Computed values

Task: estimate the PET-MAD-S 1.6 (machine-learned potential) result for a neutral Au-on-Rh antisite in Mg4RhPd2Au (space group R-3m) (32-atom cell, from the pure elements).
Answer: formation energy -0.19 eV

Task: estimate the DFT-r2SCAN result for a neutral Hf-on-Co antisite defect (Hf<sub>Co</sub>) (site 2 of 3) in Hf<sub>3</sub>FeCo<sub>2</sub> (space group P-3m1) (36-atom cell, from the pure elements).
Answer: formation energy 3.18 eV